Re solute at the Σ13 (510)/[001] symmetrical tilt grain boundary of bcc Mo, lowest-energy site, one solute atom per 0.76 nm²
functional: r²SCAN
d_min(Re-Mo) at the Re solute: 2.54 Å
q_Bader of the Re solute: -0.76 e
V_Voronoi of the Re solute: 15.7 Å^3